DFT results

Compound, Space group, Theory, Average volume per atom [Å3/atom]
BaCrO3, "P6_3/mmc, hexagonal", r²SCAN, 13.7